Computed values

According to r2SCAN, an In atom (bonded to 5 O; 3.96 Å from the defect) at an O vacancy (charge 0; the missing O was bonded to 3 In; nearest metals In at 1.7 Å, In at 1.8 Å, In at 2.1 Å, In at 3.5 Å and In at 3.8 Å) in amorphous In-Zn oxide (In:Zn = 5:1) (remark: such values missed their lab check, which had only other elements; a learned potential made the glass; it may ionize in a larger cell) has a ¹¹⁵In nuclear quadrupole coupling constant (C_Q) of 231 MHz and a ηQ of 0.74.
At the r2SCAN level, an In atom (bonded to 5 O; to 6 O without the defect; 3.97 Å from the defect) at an O vacancy holding one H (charge +1; as H on metal; the missing O was bonded to 1 In, 1 Ga and 2 Zn; nearest metals In at 2.0 Å, Zn at 2.1 Å, Zn at 2.3 Å, Ga at 2.5 Å and In at 3.6 Å) in amorphous phase of In-Ga-Zn-O with 3:2:1 cation stoichiometry (remark: such values missed their lab check, which had only other elements; a learned potential made the glass; includes a lasting rearrangement of the glass; the sign means little, as η is near 1) shows a ¹¹⁵In nuclear quadrupole coupling constant (C_Q) of 98 MHz and a ηQ of 0.99.
According to r2SCAN, an In atom (bonded to 4 O; 3.47 Å from the defect) at interstitial H (charge -1; as a hydroxyl; nearest metals In at 2.5 Å, In at 2.6 Å, In at 2.8 Å, In at 2.9 Å and In at 3.0 Å) in a-In₂O₃ (remark: such values missed their lab check, which had only other elements; a learned potential made the glass; it may ionize in a larger cell; metals trap two of the electrons, and in HSE06 such forms are almost never as stable as charge +1; includes a lasting rearrangement of the glass) has a ¹¹⁵In nuclear quadrupole coupling constant (C_Q) of -264 MHz and a ηQ of 0.74.
At the LAK on r2SCAN geometries level, an In atom (bonded to 5 O; 2.28 Å from the defect) at an O vacancy (charge +2; the missing O was bonded to 4 In; nearest metals In at 2.3 Å, In at 2.5 Å, In at 2.7 Å, In at 2.8 Å and Zn at 3.1 Å) in amorphous In-Zn oxide (In:Zn = 1:1) (remark: such values missed their lab check, which had only other elements; a learned potential made the glass; includes a lasting rearrangement of the glass) shows a ¹¹⁵In nuclear quadrupole coupling constant (C_Q) of 174 MHz.
According to LAK on r2SCAN geometries, an In atom (bonded to 6 O at 2.12 to 2.19 Å) in non-crystalline In-Ga oxide of metal composition In:Ga = 1:2 (defect-free, quenched sample 6) (remark: such values missed their lab check, which had only other elements; a learned potential made the glass) has a ¹¹⁵In nuclear quadrupole coupling constant (C_Q) of 103 MHz.
According to LAK on r2SCAN geometries, an In atom (bonded to 5 O; 3.21 Å from the defect) at interstitial H (charge +1; as a hydroxyl; nearest metals Zn at 2.5 Å, In at 2.6 Å, In at 2.7 Å, Zn at 2.9 Å and In at 3.1 Å) in amorphous In-Ga-Zn oxide (In:Ga:Zn = 2:1:2) (remark: such values missed their lab check, which had only other elements; a learned potential made the glass) has a ¹¹⁵In nuclear quadrupole coupling constant (C_Q) of 243 MHz.
At the r2SCAN level, an In atom (bonded to 5 O; to 6 O without the defect; 3.13 Å from the defect) at an O vacancy holding two H (charge +2; as one H on metal and a hydroxyl; the missing O was bonded to 4 In; nearest metals In at 2.2 Å, In at 2.2 Å, In at 2.2 Å, In at 2.7 Å and In at 3.8 Å) in non-crystalline In-Ga oxide of metal composition In:Ga = 3:1 (remark: such values missed their lab check, which had only other elements; a learned potential made the glass) shows a ¹¹⁵In nuclear quadrupole coupling constant (C_Q) of -285 MHz and a ηQ of 0.85.
At the LAK on r2SCAN geometries level, an In atom (bonded to 5 O at 2.10 to 2.16 Å) in amorphous In-Zn oxide (In:Zn = 2:1) (defect-free, quenched sample 7) (remark: such values missed their lab check, which had only other elements; a learned potential made the glass) shows a ¹¹⁵In nuclear quadrupole coupling constant (C_Q) of -126 MHz.